At the DFT (PBEsol) level, the SnCoRh<sub>2</sub>(100) surface (I4/mmm, no. 139) (d<sub>slab</sub> = 6.0 Å) shows a N(E) within ~0.2 eV of E<sub>F</sub> of 1.403 states/eV per atom, a spin polarisation in the vicinity of the Fermi level of -55.82 % and a maximum local spin moment of 1.834 Bohr magnetons.

According to EV93, the Ag<sub>2</sub>LaSrGe<sub>2</sub>(11-20) surface (P-3m1, no. 164) (d<sub>slab</sub> = 4.5 Å) (remark: doubtful) has a N(E) within ~0.2 eV of E<sub>F</sub> of 0.793 states/eV per atom.

According to DFT-LDA, the Cu<sub>2</sub>CaSi(11-20) surface (R-3m, no. 166) (d<sub>slab</sub> = 8.1 Å) has a N(E) within ~0.2 eV of E<sub>F</sub> of 0.396 states/eV per atom.

At the DFT (PBEsol) level, the (010) surface of TiNb2Mo3 (Cmm2) (11.3 Å film) shows a N(E) within ~0.2 eV of E<sub>F</sub> of 1.110 states/eV per atom.

According to DFT (r2SCAN), a (001) slab of Cu<sub>4</sub>Pt (approximately 7 Å thick) has a N(E) within ~0.2 eV of E<sub>F</sub> of 0.325 states/eV per atom.

At the r²SCAN+SOC level, the Y<sub>2</sub>SbTe(110) surface (P4/mmm, no. 123) (d<sub>slab</sub> = 12.2 Å) (remark: doubtful) shows a N(E) within ~0.2 eV of E<sub>F</sub> of 0.331 states/eV per atom.

At the DFT (PBEsol) level, the CrMo<sub>4</sub>W<sub>4</sub>(110) surface (Fmmm, no. 69) (d<sub>slab</sub> = 8.0 Å) shows a N(E) within ~0.2 eV of E<sub>F</sub> of 1.012 states/eV per atom.

According to mBEEF, the Pt<sub>2</sub>Rh<sub>7</sub>(10-10) surface (P-31m, no. 162) (d<sub>slab</sub> = 8.1 Å) has a N(E) within ~0.2 eV of E<sub>F</sub> of 1.645 states/eV per atom.

At the BEEF-vdW level, the (001) surface of Ti5Se4 (I4/m) (5.1 Å film) shows a N(E) within ~0.2 eV of E<sub>F</sub> of 0.936 states/eV per atom.

According to DFT (PBEsol), a (101) slab of GaPtSi (about 10 Å thick, orientation given in the ordered crystal's axes, with indium in place of the outermost gallium) (remark: doubtful) has a N(E) within ~0.2 eV of E<sub>F</sub> of 0.458 states/eV per atom.

At the DFT (PBEsol) level, a (110) slab of NbTi (around 14 angstroms thick, outermost niobium swapped out for tantalum) shows a N(E) within ~0.2 eV of E<sub>F</sub> of 1.694 states/eV per atom.

At the hybrid DFT (HSE06) level, the Mo<sub>2</sub>TaCN<sub>2</sub>(11-20) surface (P-6m2, no. 187) (d<sub>slab</sub> = 8.7 Å) shows a N(E) within ~0.2 eV of E<sub>F</sub> of 0.311 states/eV per atom.

At the DFT (r2SCAN) level, the Sn<sub>4</sub>CuAuNi<sub>2</sub>(10-10) surface (P-3m1, no. 164) (d<sub>slab</sub> = 7.0 Å) shows a N(E) within ~0.2 eV of E<sub>F</sub> of 0.565 states/eV per atom.

At the SG4 level, a (100) slab of AlCa<sub>2</sub>F<sub>8</sub> (about 13 Å thick, orientation given in the ordered crystal's axes, with barium in place of the outermost calcium) (remark: doubtful: the cells may differ in a second way, such as a distortion that only some of them made, so their differences needn't come from the stated change) shows a N(E) within ~0.2 eV of E<sub>F</sub> of 0.956 states/eV per atom.

According to DFT (r2SCAN), AlPdMg<sub>2</sub> (P6<sub>3</sub>/mmc, no. 194) has a N(E) within ~0.2 eV of E<sub>F</sub> of 0.303 states/eV per atom.

According to DFT (PBEsol), the Cu<sub>2</sub>Pt<sub>3</sub>Mo(101) surface (P4/mmm, no. 123) (d<sub>slab</sub> = 5.3 Å) has a N(E) within ~0.2 eV of E<sub>F</sub> of 0.786 states/eV per atom.